Calculations on TiN/7 ML AlN/GaN at −1% strain with In in channel plane 4 with PBE (remark: planes in order from the GaN) yield a minimum nitride-plane buckling Δz_min of 0.59 Å.